Mg2Ir2Al [Immm], (100) facet, thickness t = 7.8 Å by HSE06 -> density of states within about 0.2 eV of the Fermi level 0.349 states/eV per atom
ZrAuGa [P-6m2] by HISS -> density of states within about 0.2 eV of the Fermi level 0.225 states/eV per atom